Simulation summary

ordered Mg0.8Cd0.2S (C2/m) | HSE | computed band gap: 3.0 eV
Tl2PbZrS4 (C2/c) | r2SCAN+rVV10 | computed least direct gap: 1.82 eV
KNaTlGaF6 (P42/mmc) | r²SCAN | hole self-trapping energy: 1.14 eV | depth of the self-trapped hole's level: 2.92 eV
ordered Ge0.5Si0.5O2 (C2) | HSE | computed least direct gap: 6.31 eV